Calculated properties

At the rev-vdW-DF2 level, the (010) surface of TaNbMo2 (Cmm2) (9.2 Å film) (remark: doubtful: it includes the strain energy of another functional's geometry) shows a surface energy per unit area of 2.78 J/m².

At the PBEsol level, CaSn3Se4 (Pm-3m) shows a volume of 26.2 Å^3/atom.

At the PBEsol+D3(BJ) level, Pb2AuI7 (P-1) (remark: doubtful) shows an average electron effective mass of 0.64 m0.

According to HISS, the Ir2ZnGa (110) surface (P4/mmm) (10.6 Å film) has a calculated band-gap energy of 0.00 eV.

At the r2SCAN level, the Ti_Eu defect in orthorhombic europium trifluoride (12.5% Ti) (remark: doubtful: the cell isn't fully relaxed) shows a total magnetic moment per cell of 43 μB and a largest atomic spin magnetic moment of 6.137 μB.

According to r²SCAN+rVV10, the Cd_Mg defect in YbMgSi (Pnma) (1 in 8) has a density of states within about 0.4 eV of the Fermi energy of 4.732 states/eV per atom.

According to PBEsol, the Mn_Ga defect in InGaZnO4 (IGZO) (R3m) (1 in 4) has a total magnetic moment per cell of 4 μB and a largest atomic spin magnetic moment of 3.250 μB.

According to TM, χ-WCo3 has a density of states within about 0.4 eV of the Fermi energy of 0.729 states/eV per atom, a spin polarisation of the electronic states near the Fermi level of -2.91 % and a largest atomic spin magnetic moment of 0.398 μB.

According to GW (G₀W₀@r²SCAN), the Vac_Te^0 defect in MoSeTe (P6_3mc) (24-atom cell) has a calculated maximum gap around the Fermi energy of 0.484 eV and a calculated gap between the highest occupied and lowest unoccupied levels of 0.484 eV.

According to HSE06, the Vac_K^0 defect in K2AuBr4 (P4/mmm) (28-atom cell) has a density of states within about 0.4 eV of the Fermi energy of 0.293 states/eV per atom.

According to DD-r²SCANH, the As_S defect (site 1 of 2) in Ag2Ga2S3Te (C2) (1 in 12) has a calculated gap between the highest occupied and lowest unoccupied levels of 0.000 eV and a largest atomic spin magnetic moment of 0.246 μB.

At the r2SCAN level, Ag5Sn (Cmmm) shows a ΔHf of 0.02 eV atom⁻¹.

At the PBEsol level, the VGe2O6 (001) surface (C2/c) (7.8 Å film) shows an EA of 6.86 eV.

At the r²SCAN+rVV10 level, the (001) surface of MoNi2 (I4/mmm) (5.4 Å film) shows a vacuum work function of 4.08 eV.

According to vdW-DF-cx, Al substituting for Zn (12-fold site) in Hf3Zn3N (Fd-3m) (1 in 12) has a density of states within about 0.4 eV of the Fermi energy of 0.575 states/eV per atom.

At the SCAN level, Zr6IrBiSb (P-6) (remark: doubtful: it includes the strain energy of another functional's geometry) shows a ΔHf of -0.75 eV atom⁻¹.